Simulation summary

According to RPBE on r2SCAN geometries, V at an W site in a-W50Si20N30 (mean over sites) (remark: not checked against measurements; a learned potential made the glass; sites were chosen for an easy hop of the host's atom) has a binding energy to a neighboring W vacancy (positive = attractive) of 0.06 eV and an excess activation energy of vacancy-mediated hopping over W's own (hop barrier difference less vacancy binding) of -0.22 eV.

According to optB86b-vdW on r2SCAN geometries, a Mn interstitial in MoC (space group #187) (remark: not checked against measurements) has an E_sol(Mn) vs. bulk Mn of 5.69 eV.

At the r2SCAN on HSE06 geometries level, the B–N complex (B_Si–N_O) in sinoite (Si2N2O) (charge +1, spin 1/2, about C1 symmetry, nucleus: N with 3 Si at 1.66 to 1.75 Å, 2.99 Å from the atom with the most spin) (remark: in a test radical the isotropic part was over 25% off the all-electron value) shows a ¹⁴N isotropic hyperfine coupling constant of 1.91 MHz and a nitrogen-14 anisotropic hyperfine parameter (A∥ − a)/2 of 1.07 MHz.

According to LDA on r2SCAN+rVV10 geometries, a shorted capacitor of polar (Pca21) HfO2 (001) between Ti-ended TiN(111) electrodes (8 cation planes thick, rock-salt TiN strained to fit the film, abrupt single-domain model, polarization counted from cubic fluorite, with 1/2 F added for each outermost cation at its top interface, polarized away from the top interface) (remark: not checked against measurements) has an out-of-plane internal field E_int in the film (positive if parallel to the polarization) of -0.2 MV/cm.